crystal, space group, functional, magnetization M [μB/atom]
MnTiF6, R-3, r2SCAN+rVV10, 0.62
EuAg2Zn2 intermetallic, "I4/mmm, tetragonal", LDA+U+SOC, 1.43